First-principles data

YPt3As (I4mm) by GGA-PBEsol → formation energy -0.8 eV per atom
InZn₂Y₈ (C2/m) by PET-MAD-S 1.6 (machine-learned potential) → formation energy -0.3 eV per atom